First-principles data

- VCr3InTe8 (space group R3m), neutral Te vacancy (next to 3 Cr and 1 In), supercell of 26 atoms: r²SCAN density of states within about 0.4 eV of the Fermi energy 0.378 states/eV per atom, spin polarisation of the electronic states near the Fermi level 70.51 %, total spin magnetic moment of the cell 20.07 μB, largest on-site spin moment 3.405 μB
- ordered Cd0.125Hg0.5Zn0.375Te (space group Cmm2), Cu substituting for Zn (site 2 of 2), substituted fraction x = 1/6: r²SCAN cell parameter a 9.011 Å, lattice parameter b 9.040 Å, c-axis lattice parameter 12.74 Å, average distance from the impurity site to the 4 nearest atoms 2.601 Å, per-atom volume change ΔV/V0 -1.018 %
- fergusonite gadolinium orthotantalate (010) (space group C2/c), slab thickness = 5.5 Å: GGA-PBEsol computed VBM–CBM gap 2.6 eV
- In3AgIr2Y3 (space group P-62m): MS0 (remark: doubtful: it includes the strain energy of another functional's geometry) E_form -0.7 eV/atom
- ordered Cd0.2Hg0.4Zn0.4Te (010) (space group R3m), slab thickness = 6.7 Å: HSE ionisation energy 5.6 eV
- ordered Sn0.5Ge0.5Te (space group Cm): optB86b-vdW (remark: doubtful: it includes the strain energy of another functional's geometry) E_form -0.2 eV/atom
- C15 NbCr2 (space group Fd-3m), Au substituting for Nb, 1 in 8: MS1 density of states within about 0.4 eV of the Fermi energy 0.860 states/eV per atom
- NiCo2 (space group I4/mmm): MEAM (force field) (remark: without LO-TO splitting) highest phonon wavenumber at q = 0 (without LO–TO splitting) 280 cm^-1
- Li3CuCl4 (space group R3m): GGA-PBEsol orientationally averaged effective hole mass (harmonic average) 1.392 m0, isotropic shear modulus μ (Hill approximation) 8.94 GPa, modulus of elasticity (Hill average) 24.55 GPa, C11 49.80 GPa, C12 28.18 GPa
- Ag2Al (space group C2/c), (001) surface, 6.9 Å film: r2SCAN+SOC (remark: doubtful) density of states within about 0.2 eV of the Fermi energy 0.488 states/eV per atom
- Ti2HfN (100) (space group Cmmm), slab thickness = 9.1 Å: HSE (remark: doubtful: it includes the strain energy of another functional's geometry) surface energy 2.1 J/m^2
- Cs3RbBr4 (space group I4/mmm), neutral Br interstitial, 32-atom cell: GGA-PBEsol total spin magnetic moment of the cell 1 μB, largest on-site spin moment 0.433 μB